| Formula | Symmetry | System | Theory | Remark | Average DOS within approximately ±0.2 eV of the Fermi level [states/eV per atom] | Spin polarization around the Fermi energy [%] | Largest atomic spin magnetic moment [μB] |
|---|---|---|---|---|---|---|---|
| Nb4VMn5 | P4/mmm | (110) surface, 4.2 Å film | r2SCAN+rVV10 | doubtful | 0.847 | -22.55 | 3.173 |